{"formula": "Mn2B2H", "sg": "I4_1/amd", "case": "double counting: fixed, bands: r2scan, kelvin: 600", "xc": "r2SCAN+DMFT at 600 K with a fixed double counting, paramagnetic, with an assumed rate for phonons", "resistivity at 600 K by DMFT [μΩ cm]": 104}
{"formula": "Ag2BeSiSe4", "sg": "Pmn2_1", "xc": "HSE06 hybrid DFT", "computed band gap [eV]": 1.85}
{"formula": "Na4Ga3Ge3O12Cl", "sg": "P-43n", "xc": "r2SCAN meta-GGA", "net magnetic moment [μB per atom]": 0.00}
{"formula": "Ba5C24F8", "sg": "P-3", "xc": "r2SCAN meta-GGA", "width of the hyperbolic range of photon energy [eV]": 0.42, "chroma C*": 7, "lightness L*": 38, "redness a*": 2, "yellowness b*": -7, "least plasma energy over polarisations [eV]": 0.00}
{"formula": "hexagonal YGaO3", "sg": "P6_3cm", "xc": "r2SCAN meta-GGA", "formation energy [eV per atom]": -2.99}
{"formula": "NbTcGa2Al8", "sg": "P312", "case": "spin-orbit: if heavy", "xc": "phonons alone in r2SCAN, at 300 K", "phonon-limited resistivity at 300 K [μΩ cm]": 18.90, "mean free path of electrons at 300 K in r2SCAN, with any correction for spin-orbit coupling [nm]": 16.0}
{"formula": "Mn2V3F10", "sg": "C2/m", "case": "temperature: 300", "xc": "r2SCAN+U", "share of the heat-carrying phonons' scattering that is by four-phonon collisions at 300 K by the Boltzmann equation in r2SCAN+U [%]": 12.1, "free path beyond which half of the heat is carried at 300 K by the Boltzmann equation in r2SCAN+U [nm]": 12.2}
{"formula": "MgMoOs2", "sg": "Fm-3m", "xc": "r2SCAN+rVV10", "bulk modulus [GPa]": 270}